DFT results

| Formula | Space group | Case | Theory | Formation energy [eV] |
|---|---|---|---|---|
| zinc indium tin oxide ZnIn2SnO6 | R3 | neutral V_Zn, Zn-rich | r²SCAN | 6.97 |
| perovskite CaHfS3 | - | neutral V_S, S-rich | r²SCAN | 4.44 |
| CuGeAsTe | Pmn2_1 | neutral V_Cu, Cu-rich | r2SCAN+rVV10 | 0.17 |
| zinc molybdenum oxide ZnMo2O4 | Fd-3m | neutral V_Zn, Zn-rich | r2SCAN+U | 3.33 |
| HgCdTeSe | R3m | neutral Se vacancy, Se-rich | r2SCAN+rVV10 | 2.03 |
| cesium tin selenide Cs2SnSe3 | C2/m | neutral V_Sn, Sn-rich | r2SCAN+rVV10 | 2.43 |
| K2HgGeTe4 | I-42m | neutral Te vacancy, Te-rich | r²SCAN | 1.15 |
| Cu3(AsO4)2 | P-1 | neutral V_O, O-rich | r²SCAN | 1.99 |
| silver cadmium aluminum selenide AgCd2AlSe4 | I-42m | neutral V_Ag, Ag-rich | r2SCAN+rVV10 | 1.03 |
| orthorhombic PdS2 | Pbca | neutral V_S, S-rich | r²SCAN | 2.15 |
| spinel Lu2CdSe4 | - | neutral V_Se, Se-rich | r2SCAN+rVV10 | 3.65 |
| ZnWO4 | P2/c | neutral O vacancy, O-rich | GGA-PBEsol | 4.92 |
| Sr2Au3Ga2 intermetallic | Cmcm | neutral V_Sr, Sr-rich | r²SCAN | 2.44 |
| defect chalcopyrite ZnAl2Te4 | - | neutral V_Al, Al-rich | r2SCAN+rVV10 | 2.81 |
| Pr7Pt3 | P63mc | neutral Pt vacancy, Pt-rich | r²SCAN | 3.02 |
| yttrium copper oxide Y3CuO6 | P-1 | neutral V_O, O-rich | r²SCAN | 2.19 |
| barium molybdenum selenide BaMo3Se3 | P6_3/m | neutral V_Se, Se-rich | r²SCAN | 3.55 |
| Cu3GaS4 | I-42m | neutral Cu vacancy, Cu-rich | r²SCAN | 1.87 |
| Mg2Ge3O8 | C2/m | neutral V_O, O-rich | r²SCAN | 4.85 |
| Y2PdGa intermetallic | P2_1/m | neutral V_Ga, Ga-rich | r²SCAN | 1.73 |
| Fe4Co8Ga3Si | R-3m | neutral Co vacancy, Co-rich | r²SCAN | 1.35 |
| Cd3Te2S | P3m1 | neutral V_Cd, Cd-rich | r2SCAN+rVV10 | 2.32 |
| 2H-BaNiO3 | - | neutral V_O, O-rich | r²SCAN | 2.17 |
| Au2SbS2 | C2/m | neutral V_S, S-rich | r2SCAN+rVV10 | 1.50 |